DFT results

## the aqueous cleavage of the Si-N bond of Si(NHSiH3)3-NH2 (a cluster model of silicon nitride) by water (helped by ethylenediamine), 3 further explicit waters, etchant at 1 mol/L, associative path
LC-ωPBE-D3(BJ)/SMD//B3LYP-D4 results
remark: this method missed its lab check; the change with temperature is unreliable; ωB97M-V's Si-N barriers are far below those from measured etch rates
log10 of the Eyring rate constant per bond (s⁻¹) at 80 °C and 1 M etchant: 2.1

## amorphous Al₂O₃ surface with an OH density of 7.2 nm⁻², reaction O-H* + MoO2Cl2 → O-MoO2Cl* + HCl at a full inhibitor layer of 2,2,6,6-tetramethyl-3,5-heptanedione (enol) (bound by Hthd + OH* → C11H19O2* + H2O; 1.8 per nm²), less one molecule per cell,, 1.11 nm² cell, gas at 10 Pa
transition-state theory on optB88-vdW//r²SCAN+rVV10 results
remark: not checked against measurements; one patch of a glass that a learned potential made; the slab has a lower form; with estimated vibrations
Arrhenius activation energy of the reaction from the adsorbed state at 400 °C: 0.68 eV
log10 of the rate constant from the adsorbed state in s⁻¹ at 400 °C: 8.2
log10(k_−1/s⁻¹) for the reverse step at 400 °C: 10.0
−kB d ln k_des/d(1/T) of the gaseous product at 400 °C: 0.45 eV
log10 of the rate coefficient for desorption of the gaseous product in s⁻¹ at 400 °C: 12.1
log10 of the reaction probability per surface collision at 400 °C: 0.0

## Si(001)-(2×1)-H surface, one C atom located just below the surface reaction site, reaction BH3(g) + H* → BH2* + H2(g) (exchange with a surface group; the two bonds swap partners) at a surface Si atom, 2.36 nm² cell
ωB97M-V//r²SCAN+rVV10 with a CCSD(T) cluster correction results
remark: not checked against measurements
energy of the separated products relative to the separated reactants: -0.07 eV
reaction energy ΔE, separated reactants → adsorbed products (before desorption): -0.08 eV
energy cost of desorbing the gaseous product from the surface: 0.00 eV

## isolated neutral Kr–Os atom pair, lowest electronic state found, classical scattering by the repulsive part of the potential, Kr striking Os at rest, by laboratory energy
scalar-relativistic r²SCAN results
remark: not checked against measurements
cross-section for nuclear stopping at an energy of 144 eV: 304 eV Å²
cross-section for nuclear stopping at an energy of 432 eV: 593 eV Å²
cross-section for nuclear stopping at an energy of 1441 eV: 1120 eV Å²
cross-section for nuclear stopping at an energy of 4322 eV: 1860 eV Å²

## CH₃CH₂CH₃ on Mo(111)
rev-vdW-DF2 results
remark: this method missed its lab check on binding energies
Gibbs free energy change on adsorption (harmonic) at 200 °C and 10 Pa: 0.70 eV
Gibbs free energy change on adsorption (harmonic) at 300 °C and 10 Pa: 0.92 eV
Gibbs free energy change on adsorption (harmonic) at 400 °C and 10 Pa: 1.13 eV

## H-passivated Si(100)-(2×1), each dimer atom bonded to one H, reaction Si-H* + InMe3 → Si-InMe2* + CH4 (ligand exchange on a hydrogen-ended surface), 1.18 nm² cell
transition-state theory on r²SCAN+rVV10 results
remark: not checked against measurements
log10(rate/s⁻¹) per free site from the gas at 1 Torr, 100 °C: -7.9
log10(rate/s⁻¹) per free site from the gas at 1 Torr, 200 °C: -6.2
log10(rate/s⁻¹) per free site from the gas at 1 Torr, 300 °C: -5.1
log10(rate/s⁻¹) per free site from the gas at 1 Torr, 400 °C: -4.3
log10 k_ads→TS (k in s⁻¹) at 100 °C: -1.3
log10 k_ads→TS (k in s⁻¹) at 200 °C: 1.6

## initially clean amorphous HfO₂ with 2.5 O atoms per nm² each replaced by 2 Cl, reaction O(surface) + 2 HCl(g) → 2 Cl(surface) + H2O(g), 1.20 nm² cell
RPBE//r²SCAN+rVV10 results
remark: not checked against measurements; a rebuilt layer, which a real surface needn't reach; one patch of a glass that a learned potential made
mean energy of reaction for building up this coverage from zero: -1.33 eV
ΔEr averaged over the coverage interval starting at 0.8 nm⁻² and ending at this coverage: -1.07 eV

## zinc blende Al0.75Sc0.25N with In on 12.5% of the cation sites, stress-free, one quasi-random Al30Sc12In6N48 cell
r²SCAN+rVV10 results
remark: not checked against measurements
unit-cell dimension a: 4.563 Å

## the reaction SiHCl2* → SiCl2* + H* on Si-terminated TaSi2(10-12)
rev-vdW-DF2 results
Si–H distance in the transition state, breaking bond: 2.21 Å
rigid-slab imaginary frequency at the first-order saddle point, given as a positive number: 242 1/cm
Q_ads^TS (Bader, net): -0.61 e
zero-point energy correction to the forward activation energy: -0.08 eV

## Ge(001)-2x1 with a chemisorbed H layer, band of the bend of H bonded to two Ge (mixed with the bend of GeH bonded to two Ge; the higher in wavenumber of 2 such; one mode per cell) at the reacting site after the step H* + H* → H2(g) (with both atoms from the first of two neighbouring top atoms that aren't dimerised (GeH-H and GeH-H); each site atom also has an outer H), 2.6 nm² cell
PBEsol results
remark: not checked against measurements; the product may have lower forms
infrared intensity per cell for polarization perpendicular to the surface: 1.6 km/mol

## N vacancy near the pseudomorphic Al₀.₂₅Ga₀.₇₅N/GaN(0001) interface, 1.0 Å into the Al0.25Ga0.75N from interface 1, the Ga face, (0001), of GaN against Al0.25Ga0.75N, at a site bonded to 4 Ga
HSE06 results
remark: one site in one model; this method missed its lab check
isotropic Ga-69 hyperfine coupling constant of the atom with the largest spin density, charge state 0: 772.6 MHz

## Si(NHSiH₃)₂(OH)-NHSiH₃ + HF reaction in water (Si–N bond breaking, silicon nitride cluster model), 3 further explicit waters, etchant at 1 mol/L, associative path
DLPNO-CCSD(T)/CBS//B3LYP-D4 plus ωB97M-V/SMD solvation results
remark: this method missed its lab check; the change with temperature is unreliable; ωB97M-V's Si-N barriers are far below those from measured etch rates
log10 of the Eyring rate constant per bond (s⁻¹) at 80 °C and 1 M etchant: 3.6